Q: What does PBEsol with a finer k-mesh on r2SCAN+rVV10 geometries give for a shorted capacitor of tetragonal (P4mm) PbZr0.5Ti0.5O3 (001) between Cr(001) electrodes (17 cation planes thick, ending in PbO, ordered alloy, bcc Cr strained to fit the film, abrupt single-domain model) (remark: the same calculation in r2SCAN+rVV10 missed its lab check; sensitive to spin; a band edge is near the Fermi level in r2SCAN+rVV10, so carriers may spill into the film; electrons in the film probably pin an interface's barrier; includes any change in the interface's bonding)?
A: The electron barrier change ΔΦ_n upon polarization switching (away from the electrode minus toward it) is -0.07 eV.

Q: What does LDA on r2SCAN+rVV10 geometries give for a shorted capacitor of polar (Pca21) Hf0.5Zr0.5O2 (001) between Mo(110) electrodes (8 cation planes thick, ordered alloy, bcc Mo strained to fit the film, abrupt single-domain model, polarization counted from cubic fluorite, with Nb in place of all the outermost cations and 1/2 O added for each outermost cation at its top interface, at the bottom electrode) (remark: the same calculation in r2SCAN+rVV10 missed its lab check; includes any change in the interface's bonding)?
A: The electron barrier change ΔΦ_n upon polarization switching (away from the electrode minus toward it) is 0.10 eV.